First-principles data

Compound  Method  Remark  Result
melt-quenched amorphous SiMgO$_{x}$N$_{y}$ (Si:Mg = 63:37, O:N = 70:30)  r²SCAN+rVV10  a learned potential made the glass  harmonic heat capacity (100 K) 0.245 J/(g K); harmonic heat capacity (150 K) 0.414 J/(g K); harmonic heat capacity (200 K) 0.558 J/(g K); harmonic heat capacity (250 K) 0.677 J/(g K); harmonic heat capacity (300 K) 0.773 J/(g K); harmonic heat capacity (400 K) 0.914 J/(g K)
amorphous Al58Sc22Si20 oxide  r²SCAN+rVV10  a learned potential made the glass; this method failed its lab check; its conductivities tend to be low  Allen-Feldman thermal conductivity (100 K) 0.511 W/(m K); Allen-Feldman thermal conductivity (150 K) 0.773 W/(m K); Allen-Feldman thermal conductivity (200 K) 0.968 W/(m K); Allen-Feldman thermal conductivity (250 K) 1.11 W/(m K); Allen-Feldman thermal conductivity (400 K) 1.34 W/(m K); Allen-Feldman thermal conductivity (500 K) 1.42 W/(m K)
melt-quenched amorphous Al$_{0.32}$B$_{0.31}$Si$_{0.25}$Zr$_{0.12}$O$_{1.685}$  r²SCAN+rVV10  a learned potential made the glass  harmonic heat capacity (100 K) 0.259 J/(g K); harmonic heat capacity (150 K) 0.403 J/(g K); harmonic heat capacity (200 K) 0.525 J/(g K); harmonic heat capacity (250 K) 0.628 J/(g K); harmonic heat capacity (300 K) 0.713 J/(g K); harmonic heat capacity (400 K) 0.840 J/(g K)
melt-quenched amorphous Al$_{0.84}$Zr$_{0.16}$O$_{1.58}$  r²SCAN+rVV10  a learned potential made the glass  density 3.67 g/cm³